monoclinic C₁₀H₉F₃N₂O [P2₁] / r2SCAN+rVV10 / density-of-states mass of conduction electrons 7.2 m0 / conduction-band effective DOS at 300 K 4.9e+20 cm^-3 / energy distance from the lowest conduction band to the next 0.00 eV / effective hole mass for density of states calculations 26 m0 / VB effective density of states at 300 K 3.3e+21 cm^-3 / E(VB) − E(VB−1) 0.00 eV
Cs6AlAs3 [P21/m] / r2SCAN+rVV10 / density-of-states mass of conduction electrons 0.35 m0 / conduction-band effective DOS at 300 K 5.2e+18 cm^-3 / energy distance from the lowest conduction band to the next 0.44 eV / mh* 1.8 m0 / effective hole mass for density of states calculations 1.9 m0 / VB effective density of states at 300 K 6.7e+19 cm^-3
orthorhombic PbRbIF₂ [Cmcm] / r²SCAN / density-of-states mass of conduction electrons 1.1 m0 / conduction-band effective DOS at 300 K 3e+19 cm^-3 / energy distance from the lowest conduction band to the next 0.33 eV / mh* 1.4 m0 / effective hole mass for density of states calculations 7.6 m0 / VB effective density of states at 300 K 5.3e+20 cm^-3
orthorhombic Ag₄Cl₃F [Pmmn] / r²SCAN / density-of-states mass of conduction electrons 0.39 m0 / conduction-band effective DOS at 300 K 6.1e+18 cm^-3 / energy distance from the lowest conduction band to the next 1.35 eV / mh* 1.3 m0 / effective hole mass for density of states calculations 4.5 m0 / VB effective density of states at 300 K 2.4e+20 cm^-3
rhombohedral PaNi₃O₆ [R3] / r2SCAN+U / density-of-states mass of conduction electrons 3.0 m0 / conduction-band effective DOS at 300 K 1.3e+20 cm^-3 / ΔE to next CB (same spin) 2.06 eV / mh* 3.2 m0 / effective hole mass for density of states calculations 3.6 m0 / VB effective density of states at 300 K 1.7e+20 cm^-3
CoFe(PO4)2 [P21/m] / r2SCAN+U / density-of-states mass of conduction electrons 10 m0 / conduction-band effective DOS at 300 K 8e+20 cm^-3 / ΔE to next CB (same spin) 0.00 eV / mh* 7.4 m0 / effective hole mass for density of states calculations 6.0 m0 / VB effective density of states at 300 K 3.7e+20 cm^-3
triclinic Mn₃Cr₂VP₆O₂₄ [P1] / r2SCAN+U / density-of-states mass of conduction electrons 1.4 m0 / conduction-band effective DOS at 300 K 4.3e+19 cm^-3 / ΔE to next CB (same spin) 0.45 eV / energy distance to the bottom of the conduction band of opposite spin 0.28 eV / mh* 26 m0 / effective hole mass for density of states calculations 8.3 m0
triclinic C₁₄H₁₇N₅ [P1̄] / r2SCAN+rVV10 / density-of-states mass of conduction electrons 2.2 m0 / conduction-band effective DOS at 300 K 8.4e+19 cm^-3 / energy distance from the lowest conduction band to the next 0.00 eV / mh* 14 m0 / effective hole mass for density of states calculations 8.9 m0 / VB effective density of states at 300 K 6.7e+20 cm^-3
triclinic SnK₄Sb₂F₁₄ [P1̄] / r²SCAN / density-of-states mass of conduction electrons 2.8 m0 / conduction-band effective DOS at 300 K 1.2e+20 cm^-3 / energy distance from the lowest conduction band to the next 0.77 eV / mh* 18 m0 / effective hole mass for density of states calculations 13 m0 / VB effective density of states at 300 K 1.2e+21 cm^-3
monoclinic Sm₂LaRb₃Te₆ [C2/m] / r2SCAN+rVV10 / density-of-states mass of conduction electrons 1.4 m0 / conduction-band effective DOS at 300 K 3.9e+19 cm^-3 / energy distance from the lowest conduction band to the next 0.19 eV / mh* 0.62 m0 / effective hole mass for density of states calculations 1.2 m0 / VB effective density of states at 300 K 3.2e+19 cm^-3
K3NaCr2Cl9 [P-3m1] / r2SCAN+U+rVV10 / density-of-states mass of conduction electrons 0.94 m0 / conduction-band effective DOS at 300 K 2.3e+19 cm^-3 / ΔE to next CB (same spin) 0.13 eV / energy distance to the bottom of the conduction band of opposite spin 2.16 eV / mh* 1.9 m0 / effective hole mass for density of states calculations 1.6 m0
monoclinic PaRbCs₂Se₄ [P2/m] / r2SCAN+rVV10 / density-of-states mass of conduction electrons 13 m0 / conduction-band effective DOS at 300 K 1.2e+21 cm^-3 / energy distance from the lowest conduction band to the next 0.00 eV / mh* 1.1 m0 / effective hole mass for density of states calculations 1.1 m0 / VB effective density of states at 300 K 2.8e+19 cm^-3
monoclinic GaBi₃Sb₂O₁₁ [Pc] / r²SCAN / density-of-states mass of conduction electrons 3.8 m0 / conduction-band effective DOS at 300 K 1.9e+20 cm^-3 / energy distance from the lowest conduction band to the next 0.00 eV / mh* 7.1 m0 / effective hole mass for density of states calculations 9.2 m0 / VB effective density of states at 300 K 7e+20 cm^-3
Li5Mn2Fe3O10 [P-1] / r2SCAN+U / density-of-states mass of conduction electrons 13 m0 / conduction-band effective DOS at 300 K 1.2e+21 cm^-3 / ΔE to next CB (same spin) 0.00 eV / mh* 2.2 m0 / effective hole mass for density of states calculations 6.2 m0 / VB effective density of states at 300 K 3.9e+20 cm^-3
monoclinic AgBiC₂O₆ [C2/c] / r²SCAN / density-of-states mass of conduction electrons 2.6 m0 / conduction-band effective DOS at 300 K 1.1e+20 cm^-3 / energy distance from the lowest conduction band to the next 0.87 eV / mh* 3.8 m0 / effective hole mass for density of states calculations 8.6 m0 / VB effective density of states at 300 K 6.4e+20 cm^-3
monoclinic TaGaSr₂O₆ [C2/m] / r²SCAN / density-of-states mass of conduction electrons 2.4 m0 / conduction-band effective DOS at 300 K 9.2e+19 cm^-3 / energy distance from the lowest conduction band to the next 0.00 eV / mh* 1.9 m0 / effective hole mass for density of states calculations 5.1 m0 / VB effective density of states at 300 K 2.9e+20 cm^-3